## clean monoclinic HfO2(-111) surface, surface O atom (bonded to 2 Hf, and to Zr of the adsorbate; 0.1 Å above the adsorbate-free surface's top heavy atom) beside intact adsorbed ZrCp(NMe2)3, coverage = 0.76/nm2
PBEsol ΔSCF on r²SCAN+rVV10 geometries results
remark: its lab check passed, but had no case like this
O 1s BE (vs. E_vac of the adsorbate-free surface, one-point calibration to experiment): 534.93 eV
O 1s relative binding energy (substrate line set to zero): -0.72 eV